Relaxed structures from a DFT study of randomly placed Ta atoms on Al sites in Al (Fm-3m); 5.8 per 100 lattice sites

They can include metastable forms, forms that only their symmetry keeps from distorting, and reference structures, such as a clean host or a free molecule. Many lattices were held, and may come from another functional. Learned potentials proposed many of the starting structures, and made any amorphous part.

A periodic cell (196 Al and 12 Ta atoms), relaxed in PBEsol with the lattice free:
208
Lattice="4.0223 -10.0625 9.9784 4.0121 -8.06 -11.9799 14.077 6.0472 0.0103" pbc="T T T"
Al 4.048 -8.035 -11.969
Al 6.071 -8.049 -9.972
Al 8.078 -6.084 -9.954
Al 10.031 -4.013 -9.966
Al 14.075 -4.028 -9.959
Al 18.095 -4.018 -10.016
Al 16.052 -2.025 -10.015
Al 12.04 -6.033 -9.947
Al 6.015 -10.044 -7.993
Al 4.008 -8.044 -7.957
Al 6.069 -6.033 -7.973
Al 10.025 -6.048 -7.951
Al 14.092 -6.022 -7.963
Al 18.119 -6.006 -8.008
Ta 8.025 -4.018 -8.021
Al 16.108 -4.003 -7.986
Al 16.065 -0.015 -8.027
Al 10.108 -10.083 -7.914
Al 8.083 -8.103 -7.937
Al 12.072 -8.017 -7.92
Al 12.075 -3.992 -7.944
Al 14.111 -1.977 -7.92
Al 8.039 -1.999 -6.054
Al 10.019 -12.108 -6.009
Al 6.008 -12.042 -5.961
Al 12.078 -10.06 -6.002
Al 8.057 -10.038 -5.955
Ta 10.105 -8.058 -5.962
Al 6.015 -8.045 -5.967
Al 14.116 -8.017 -6
Al 18.131 -8.028 -5.978
Al 4.013 -6.023 -5.955
Al 8.1 -6.049 -6.023
Al 12.022 -5.997 -5.994
Al 16.124 -6.015 -5.991
Al 6.049 -4.021 -6.002
Al 10.021 -3.964 -6.018
Al 14.073 -3.962 -5.954
Al 12.025 -1.975 -5.975
Al 18.094 -3.999 -5.94
Al 16.091 -1.969 -5.908
Al 14.068 0.018 -5.921
Al 16.064 1.977 -5.936
Al 10.067 -14.063 -4.018
Al 8.001 -12.052 -4.011
Al 12.055 -12.064 -4.023
Al 16.095 -12.069 -4.012
Ta 6.022 -10.059 -3.995
Al 10.123 -10.072 -4.013
Al 18.084 -10.095 -3.965
Al 14.096 -10.036 -4.006
Al 8.072 -8.126 -4.034
Al 16.096 -8.069 -4.02
Al 20.085 -8.106 -3.957
Al 4.026 -8.045 -3.988
Al 12.081 -8.032 -4.014
Al 10.041 -6.06 -3.997
Al 14.065 -6.059 -4.017
Al 6.129 -6.005 -4.028
Al 18.118 -6.021 -3.975
Al 16.059 -4.055 -3.991
Al 4.01 -4.037 -3.962
Al 8.076 -4.018 -3.998
Al 12.029 -3.988 -3.969
Al 6.018 -2.066 -3.991
Al 8.036 -0.045 -3.988
Al 11.968 -0.029 -3.953
Al 10.011 -2.029 -3.942
Al 14.094 -1.965 -3.937
Ta 16.101 0.035 -3.887
Al 14.065 2 -3.931
Al 10.1 -16.068 -1.999
Al 8.026 -14.085 -2.015
Al 12.061 -14.06 -2.008
Al 16.046 -14.07 -1.988
Al 5.996 -12.073 -2.03
Al 10.028 -12.068 -1.98
Al 14.06 -12.065 -1.994
Ta 18.045 -12.138 -2.013
Al 8.025 -10.085 -2.021
Al 16.108 -10.07 -1.952
Al 20.037 -10.111 -1.979
Al 12.071 -10.017 -1.965
Al 6.025 -8.07 -2.045
Al 10.058 -8.093 -1.975
Al 18.061 -8.018 -1.989
Al 4.086 -6.052 -2.016
Al 8.08 -6.121 -2.019
Al 12.048 -6.066 -1.988
Al 16.086 -6.064 -2.001
Al 6.049 -4.059 -2.015
Al 1.995 -4 -1.978
Al 10.019 -4.007 -2.003
Al 14.086 -4.022 -1.993
Al 18.084 -4.02 -2.013
Ta 7.979 -2.053 -2.015
Al 3.969 -2.013 -2.001
Al 12.087 -1.984 -1.979
Al 16.116 -2.018 -2.006
Al 9.977 -0.058 -1.969
Al 6.041 -0.04 -2.018
Al 14.066 0.02 -1.966
Al 14.09 -8.051 -1.944
Al 12.042 1.984 -1.93
Al 14.067 4.041 -1.949
Al 8.043 -4.035 -0.051
Ta 16.124 0.017 -0.064
Al 8.04 -16.117 -0.026
Al 10.069 -14.091 -0.019
Al 7.983 -12.093 0.002
Al 16.139 -12.12 0.044
Ta 12.062 -12.046 -0.032
Al 6.001 -10.057 0.018
Al 10.046 -10.087 0.016
Al 18.043 -10.074 -0.042
Al 14.101 -10.034 0.007
Al 8.022 -8.098 0.011
Al 20.082 -8.074 -0.033
Al 4.043 -8.014 -0.022
Al 12.015 -7.995 0.045
Ta 16.074 -8.022 0.017
Al 18.069 -6.055 -0.005
Al 6.115 -6.032 -0.005
Al 10.01 -6.018 -0.004
Al 14.078 -6.042 -0.005
Al 4.02 -4.037 -0.04
Al 12.056 -3.983 -0.044
Al 16.087 -4.036 -0.012
Al 6.043 -2.056 -0.023
Al 9.979 -2.05 -0.02
Al 2.015 -1.959 0.011
Al 14.099 -1.948 -0.016
Al 4.048 -0.02 -0.02
Al 8.006 -0.049 -0.024
Al 11.968 -0.047 0.013
Al 6.03 2.012 -0.013
Al 9.991 1.978 0.017
Al 14.105 1.994 0.005
Al 12.039 4.036 0.01
Al 10.017 -12.114 1.943
Al 16.036 -10.063 1.949
Al 12.087 -10.023 1.934
Al 14.116 -3.993 1.944
Al 12.059 1.995 1.949
Al 7.988 -14.121 1.98
Al 5.965 -12.115 2.005
Ta 14.074 -12.057 1.952
Al 8.015 -10.108 2.01
Al 18.049 -8.076 2.007
Al 6.041 -8.024 2.02
Al 10.028 -8.038 2.012
Al 14.06 -8.007 1.984
Al 16.088 -6.071 2.012
Al 4.032 -6.004 1.956
Al 8.07 -6.037 2.04
Al 12.045 -5.974 1.986
Al 2.014 -4.04 1.95
Al 6.078 -4.039 2.011
Al 10.011 -4.011 1.984
Al 18.061 -4.004 1.984
Al 4.047 -2.047 1.985
Al 12.044 -2.013 1.996
Al 16.103 -1.94 1.966
Al 6.052 -0.039 2.004
Al 9.997 -0.042 2.008
Al 14.1 0.028 1.972
Al 8.042 -2.015 2.086
Al 8.007 -12.128 4.008
Al 5.999 -10.072 3.977
Al 10.09 -10.125 3.95
Al 14.041 -10.079 3.966
Al 8.06 -8.114 4.013
Al 12.06 -8.051 3.999
Al 4.003 -8.028 3.982
Al 18.083 -6.07 4.025
Al 6.067 -6.03 4.007
Al 10.051 -6.025 4.039
Al 14.087 -6.017 3.987
Al 3.973 -4.025 4.002
Ta 8.065 -4.044 4.028
Al 12.089 -4.009 3.976
Al 16.112 -4.017 3.962
Al 10.046 -2.011 4.033
Al 14.112 -1.993 3.97
Al 12.1 0.03 3.998
Al 16.075 0.027 4.028
Al 16.041 -8.083 4.08
Al 14.129 -4.029 5.941
Al 6.004 -12.041 5.985
Al 8.051 -10.107 5.976
Al 10.07 -8.107 5.978
Al 14.031 -8.066 6.042
Al 6.042 -8.039 5.97
Al 3.991 -6.04 6.021
Al 8.08 -6.029 5.972
Al 12.051 -6.003 5.986
Al 16.081 -6.043 6.026
Ta 10.077 -3.998 5.995
Al 18.091 -4.005 6.009
Al 12.09 -2.01 5.954
Al 16.084 -2.035 6.008
Al 8.063 -8.044 7.948
Al 6.04 -10.025 7.991
Al 4.027 -8.054 8.013
Al 12.029 -8 7.998
Al 10.043 -5.996 7.976
Al 14.072 -6.015 7.984
Al 16.067 -4.03 8.021

A periodic cell (196 Al and 12 Ta atoms), relaxed in PBEsol with the lattice free:
208
Lattice="4.0377 -8.0051 -12.0619 -11.9989 4.0538 -8.0375 7.9914 12.038 -4.0689" pbc="T T T"
Al -2.089 4.049 -22.114
Al -0.028 5.993 -22.098
Al -5.967 -2.003 -20.107
Al -4.005 -0.018 -20.083
Al -2.061 2.088 -20.083
Al -0.02 4.034 -20.078
Ta -4.073 4.099 -20.055
Al -2.025 6.038 -20.076
Al 1.97 6.038 -20.068
Al 6.035 6.051 -20.133
Al -0.039 8.063 -20.078
Al 6.098 4.037 -18.16
Al -6.051 -4.012 -18.059
Al -7.969 -1.986 -18.122
Al -4.011 -2.009 -18.074
Al -2.01 -0.008 -18.111
Al 2.015 0.014 -18.066
Al -6.046 0.052 -18.064
Al -4.037 2.054 -18.107
Al -0.053 2.062 -18.114
Al 4.038 2.051 -18.109
Ta -2.046 4.047 -18.073
Al 2.04 4.025 -18.111
Al -0.038 5.994 -18.122
Al -4.016 6.072 -18.08
Al 4.027 6.073 -18.137
Al -2.028 8.141 -18.141
Al 1.948 8.103 -18.125
Ta -0.017 10.131 -18.115
Ta 6.087 2.115 -16.197
Al 8.048 4.046 -16.165
Al 1.979 6.044 -16.159
Al -0.023 8.075 -16.17
Al 3.997 8.111 -16.166
Ta -0.016 -3.998 -16.089
Al -1.956 -1.992 -16.108
Al 2.048 -2.026 -16.065
Al -4.002 0.04 -16.08
Al -7.997 0.07 -16.051
Al 0.016 0.072 -16.141
Al 4.132 0.052 -16.149
Al 2.019 2.047 -16.122
Al -6.02 2.115 -16.075
Al -2.023 2.059 -16.115
Al -0.022 4.029 -16.12
Al -3.976 4.068 -16.054
Al 4.089 4.056 -16.149
Al -6.011 6.056 -16.051
Al -1.995 6.063 -16.127
Al 6.046 6.131 -16.147
Al -4 8.092 -16.128
Al -1.97 10.07 -16.109
Al 1.966 10.088 -16.134
Al -4.039 -3.962 -16.041
Al -6.038 -1.949 -16.037
Al 4.127 2.015 -14.158
Al 4.042 6.092 -14.198
Al 1.993 8.049 -14.158
Al 0 -5.92 -14.081
Al 2.06 -4.012 -14.129
Al -1.956 -3.934 -14.093
Al -3.963 -1.953 -14.085
Al 0.067 -1.967 -14.131
Al 4.146 -1.962 -14.122
Al -1.961 0.034 -14.122
Al 2.101 0.038 -14.138
Al -6.007 0.074 -14.057
Al 6.069 0.119 -14.145
Al 0.032 2.044 -14.095
Al 7.999 2.048 -14.058
Al -8.001 2.133 -14.095
Al -3.961 2.06 -14.055
Al -1.985 4.045 -14.054
Al 2.083 4.023 -14.141
Al 6.065 4.046 -14.145
Al 10.009 4.021 -14.109
Al 0.015 6.011 -14.116
Al -3.967 6.057 -14.07
Al 8.026 6.087 -14.116
Al -1.967 8.037 -14.112
Al -6.008 8.119 -14.092
Al 6.047 8.119 -14.113
Al -3.945 10.044 -14.098
Al 0.012 10.018 -14.056
Al -1.925 12.057 -14.076
Al 7.946 -2.019 -13.988
Al -5.97 4.063 -14.027
Al 2.124 -1.967 -12.18
Al 4.05 4.086 -12.177
Al 2.026 6.054 -12.152
Al 4.016 8.087 -12.162
Al 2.033 -6.007 -12.109
Al 4.073 -4.075 -12.124
Al 6.004 -2.041 -12.116
Al -1.949 -1.948 -12.088
Al -3.99 0.042 -12.086
Al 0.026 0.037 -12.119
Ta 4.125 0.051 -12.143
Al -1.965 2.04 -12.067
Al 2.095 2.004 -12.141
Al -9.944 2.084 -12.054
Al -6.042 2.067 -12.05
Al 6.025 2.074 -12.056
Al 0.044 4.035 -12.075
Al 8.006 4.084 -12.071
Al -1.988 6.04 -12.066
Al -6.023 6.08 -12.081
Al 6.011 6.102 -12.146
Al 10.017 6.056 -12.094
Al 0.008 8.033 -12.08
Al -4.014 8.092 -12.079
Al 8.061 8.087 -12.101
Al -6.08 10.086 -12.073
Al -1.97 10.064 -12.063
Al 1.994 10.083 -12.128
Al -3.984 12.052 -12.112
Al 0.01 12.094 -12.067
Al -1.981 14.057 -12.081
Al -4.02 16.024 -12.107
Al 0.072 -3.937 -12.046
Al -8.007 0.074 -12.04
Al -8.043 4.032 -12.042
Al -3.983 4.037 -12.037
Al 2.079 0.013 -10.187
Al 4.01 6.06 -10.165
Al 3.999 10.085 -10.17
Al 2.107 -3.992 -10.077
Al -3.971 -1.937 -10.078
Al 0.104 -1.947 -10.076
Al 4.021 -1.923 -10.119
Al -1.949 0.04 -10.071
Al -3.953 2.024 -10.076
Al 0.105 2.014 -10.092
Al 4.015 1.997 -10.095
Al -6 4.021 -10.063
Al -1.931 4.026 -10.051
Al 2.068 4.048 -10.123
Al 5.968 4.054 -10.081
Al -7.946 6.068 -10.073
Al -3.995 6.064 -10.086
Al 0.021 6.059 -10.059
Al 7.954 6.076 -10.093
Al 9.998 8.028 -10.095
Al -6.039 8.115 -10.065
Al -2.009 8.074 -10.052
Al 2.036 8.069 -10.115
Al 5.987 8.062 -10.123
Al 0.006 10.043 -10.059
Al -4.052 10.126 -10.056
Al -1.995 12.079 -10.061
Al 1.997 12.061 -10.08
Al -6.01 0.038 -10.046
Al 5.966 0.031 -10.048
Ta -7.97 2.035 -10.006
Al -9.984 3.991 -9.991
Al -0.049 14.083 -10.002
Al 2.053 -1.937 -8.062
Al -3.998 0.055 -8.069
Al 2.052 2.004 -8.063
Al -3.988 4.017 -8.097
Al 0.062 4.041 -8.065
Al 4.011 4.05 -8.058
Al -6 6.012 -8.063
Al 6.001 6.04 -8.071
Al 2.036 6.076 -8.076
Al 4.027 8.032 -8.129
Al 8.055 8.002 -8.061
Al 2.046 10.011 -8.069
Al 6.02 10.018 -8.101
Al 4.008 11.986 -8.065
Al -1.953 -1.945 -8.048
Al 0.034 0.048 -8.046
Al 3.976 0.04 -7.997
Al -6.004 2.043 -8.037
Al -1.963 2.043 -8.038
Al -8.018 4.021 -8.029
Al -2.01 6.019 -8.027
Al -4.033 8.045 -8.042
Al 0.002 8.043 -8.026
Al -2.036 10.053 -8.041
Al 0.025 12.027 -8.04
Al 2.033 4.089 -6.102
Ta 4.021 6.103 -6.117
Al 2.018 8.037 -6.061
Al 6.059 7.973 -6.054
Ta 4.078 9.934 -6.083
Al 8.045 9.974 -6.072
Al 5.986 12.026 -6.094
Al 0.021 -1.963 -6.025
Ta 1.957 0.007 -6.047
Al -2.018 0.051 -6.016
Al -4.006 2.047 -6.017
Al 0.025 2.04 -6.045
Al 3.969 1.976 -6.012
Al -6.024 4.007 -6.026
Al -2.019 4.01 -5.977
Al -4.008 5.981 -6.012
Al -0.029 6.023 -6.009
Al 3.955 4.055 -4.081
Al 3.947 8.014 -4.079
Al 0.062 0.004 -4.011
Al -2.002 2.035 -3.988
Al 2 1.965 -4.049
Al 0.078 3.986 -4.02
Al 2.055 5.973 -4.045
Al 5.997 9.961 -4.041
Ta 0.019 1.924 -2.012
Ta 2.022 3.882 -2.03

A periodic cell (196 Al and 12 Ta atoms), relaxed in PBEsol with the lattice free:
208
Lattice="0.0235 8.0551 12.1024 -0.0023 -12.0121 8.0209 16.0039 0.0165 0.0203" pbc="T T T"
Al 12.001 0.019 0.046
Al 0.051 -2.029 2.007
Al 4.008 -2.013 2.005
Al 7.952 -2.033 2.029
Ta 12.042 -2.02 2.001
Al 10 -0.058 2.007
Al 2 -0.003 2.012
Al 5.986 0.023 2.024
Al 14.033 -0.009 2.048
Al 2.024 -5.995 4.026
Al 4.004 -4.001 4.004
Al 8.012 -4.015 3.995
Al 12.004 -3.974 4.037
Al 16.003 -4.005 4.045
Al 5.989 -2.025 4.047
Al 10.02 -2.003 4.001
Al 13.986 -2.012 4.044
Al 0.021 -0.05 4.013
Al 4.007 -0.008 4.042
Al 7.988 -0.002 3.995
Al 11.992 -0.01 3.991
Al 2.02 2.037 4.035
Al 9.992 2.033 3.987
Al 13.999 2.04 4.036
Al 2.003 -2.055 4.075
Al 6.017 2.049 4.057
Al 6.012 -7.993 6.006
Al 9.939 -8 6.044
Al 14.006 -7.971 6.048
Al 0.004 -6.014 5.994
Al 4.035 -6.006 6.008
Al 8.013 -5.983 6.033
Al 10.01 -3.982 6.027
Ta 15.951 -2.008 6.047
Al 1.988 -0.048 6.005
Al 10.014 0.024 5.976
Al 14.008 0.013 6.019
Al 8.029 2.006 6.049
Al 0.021 2.051 6.05
Al 12 2.071 6.044
Al 2.039 -7.966 6.069
Al 11.967 -6.021 6.059
Al 2.003 -3.996 6.099
Al 6.036 -3.994 6.062
Al 13.973 -3.984 6.073
Al 4.026 -2.038 6.088
Al 8.009 -1.966 6.058
Al 11.967 -1.984 6.088
Al 5.997 0.009 6.061
Al 3.981 2.04 6.077
Al 6.016 4.013 6.134
Al 9.991 4.029 6.104
Al 2.026 -9.935 8.048
Ta 7.922 -7.99 8.042
Al 6.077 -5.955 8.042
Al 9.962 -6.013 8.045
Ta 4.063 -4.105 8.042
Al 0.074 -0.027 8.021
Al 3.946 0.034 8.017
Al 11.994 0.033 8.018
Al 5.986 -9.998 8.054
Al 9.969 -9.973 8.068
Al 14.013 -9.965 8.092
Al 11.995 -7.965 8.081
Al 15.988 -7.951 8.073
Ta 4.081 -7.922 8.052
Al 1.983 -6.004 8.09
Al 13.999 -5.98 8.086
Al 11.993 -3.978 8.102
Al 15.97 -3.963 8.088
Al 8.087 -3.907 8.069
Al 2.011 -2.028 8.05
Al 5.994 -1.988 8.067
Al 10.034 -1.925 8.082
Al 14.014 -1.937 8.097
Al 8.055 0.046 8.07
Al 1.967 2.045 8.076
Al 6.012 2.012 8.083
Al 10.027 2.03 8.092
Al 14.056 2.027 8.089
Al 8.034 4.029 8.116
Al 3.983 4.061 8.109
Al 12.037 4.061 8.1
Al 16.011 4.089 8.187
Al 0.037 -9.994 10.034
Al 3.997 -9.962 10.039
Al 7.981 -9.973 10.037
Ta 9.951 -7.973 10.028
Al 2.006 -7.938 10.046
Al 7.997 -5.986 10.038
Al 2.033 -4.092 10.007
Al 6.009 -3.99 10.046
Al 3.951 -2.027 9.992
Al 5.97 0.015 10.031
Al 11.989 6.111 10.039
Al 11.993 -9.942 10.06
Al 5.992 -7.991 10.088
Al 14.04 -7.973 10.091
Al 4.052 -6.012 10.089
Al 11.953 -5.999 10.067
Ta 15.96 -5.964 10.097
Al 10.009 -3.957 10.076
Al 13.996 -3.967 10.112
Al 0.065 -1.948 10.084
Al 8.035 -1.942 10.069
Al 11.994 -1.944 10.11
Ta 2.044 0.042 10.059
Al 14.019 0.029 10.064
Ta 10.032 0.059 10.077
Al 0.03 1.986 10.081
Al 3.991 2.034 10.05
Al 8.064 2.046 10.105
Al 12.009 2.028 10.074
Al 6.022 4.033 10.08
Al 2.008 4.129 10.099
Al 10.035 4.102 10.112
Al 14.009 4.109 10.109
Al 4.064 6.074 10.084
Al 8.013 6.059 10.079
Ta 16.01 6.115 10.142
Al 1.986 -6.009 12.031
Al 0.043 -3.959 12.038
Al 2.045 -1.979 12.041
Al 5.985 -1.964 12.039
Al 8.011 0.03 12.043
Al 2.028 2.041 12.046
Al 8.02 -7.982 12.105
Al 11.924 -7.967 12.053
Ta 16.005 -8.005 12.074
Al 6.02 -5.992 12.09
Al 9.963 -6.006 12.054
Al 13.995 -6.022 12.062
Al 3.99 -3.998 12.091
Al 8.017 -3.961 12.061
Al 11.986 -4.029 12.05
Al 14.025 -1.959 12.085
Al 10.051 -1.93 12.078
Al 0.095 0.031 12.089
Al 3.987 0.028 12.065
Ta 12.07 0.055 12.089
Al 6.02 2.004 12.052
Al 10.056 2.034 12.093
Al 14.042 2.052 12.069
Al 4.009 4.05 12.059
Al 0.032 4.065 12.057
Al 8.05 4.056 12.109
Al 12.017 4.13 12.063
Al 6.016 6.021 12.101
Al 2.024 6.071 12.073
Al 10.028 6.066 12.125
Al 14.023 6.097 12.105
Al 4.015 8.032 12.105
Al 8.033 8.004 12.139
Al 4.021 -7.984 12.153
Al 16.002 -5.973 14.045
Al 3.994 2.052 14.049
Al 14.048 -7.95 14.116
Al 1.965 -7.939 14.084
Al 3.999 -5.965 14.13
Al 8.01 -5.978 14.1
Al 12.004 -6.011 14.066
Al 1.966 -3.996 14.105
Al 10.029 -3.958 14.09
Al 14.039 -3.996 14.054
Al 6.015 -3.942 14.089
Al 3.99 -1.989 14.098
Al 12.038 -1.979 14.062
Al 0.039 -1.935 14.09
Al 8.033 -1.928 14.062
Al 2.035 0.04 14.13
Al 6.011 0.047 14.059
Al 10.06 0.023 14.085
Al 14.018 0.029 14.103
Al 0.04 2.01 14.072
Al 8.047 2.01 14.061
Al 12.042 2.015 14.105
Al 6.011 4.007 14.068
Al 2.008 4.059 14.102
Al 10.059 4.07 14.105
Al 14.06 4.062 14.09
Al 1.969 -5.934 16.119
Al 6.022 -5.948 16.104
Al 9.998 -5.94 16.095
Al 14.067 -5.949 16.112
Al 4.01 -3.957 16.147
Al 12.026 -3.958 16.094
Al 8.012 -3.92 16.105
Al 6.013 -1.939 16.115
Al 10.018 -1.924 16.113
Al 14.024 -1.948 16.138
Al 12.023 0.03 16.146
Al 0.03 0.056 16.107
Al 4.028 0.053 16.057
Al 8.022 0.054 16.087
Al 10.038 2.03 16.095
Al 6.021 2.053 16.088
Al 14.013 2.059 16.113
Al 16.015 -3.931 16.161
Al 2.033 -1.934 16.165
Al 2.028 -3.939 18.132
Al 6.025 -3.928 18.147
Al 10.001 -3.932 18.126
Al 14.011 -3.936 18.13
Al 0.042 -1.898 18.155
Al 4.043 -1.889 18.154
Al 8.007 -1.944 18.172
Al 11.989 -1.894 18.177
Al 0.02 -3.959 20.114
